First-principles data

According to MACE-MPA-0 (machine-learned potential), ZnSc2O4 (Fd-3m) (remark: without LO-TO splitting) has an ω_max(Γ) of 603 1/cm.